According to HSE06, garnet-type calcium scandium germanate has a computed energy band gap of 5.5 eV. According to r2SCAN, orthorhombic PtMg7Ca24O32 [Fmmm, orthorhombic] has a computed energy band gap of 1.6 eV.